Calculated properties

Crystal, Space group, System, Theory, Remark, Result, measured
Ba5Nb4O15, P-3m1, "Mn substituting for Nb (3-fold site), 1 in 4", HSE06, "doubtful: the run may have ended in a false, metastable or unconverged electronic or spin state", computed largest Eg near the Fermi energy 3.281 eV; computed occupied-unoccupied gap 0.000 eV; largest local magnetic moment (spin contribution) 2.191 μB, "undoped Ba5Nb4O15 (layered perovskite, P-3m1): band gap 3.85 eV"
Pb₇S₃Se₃Te, Cm, -, PBEsol, doubtful: it relaxed to a cell whose proportions differ from the given one's by over 8%, computed largest Eg near the Fermi energy 0.242 eV; computed occupied-unoccupied gap 0.242 eV, -
SnGe4Si, Pm, "Sb substituting for Sn (next to 3 Ge and 1 Si), 1 in 4", rev-vdW-DF2, -, DOS within ~0.4 eV of EF 0.184 states/eV per atom, -
Sc₅AlN₆, Cmmm, "neutral Hᵢ center, cell size N_atoms = 24", HSE06, -, computed largest Eg near the Fermi energy 1.148 eV; computed occupied-unoccupied gap 0.000 eV, -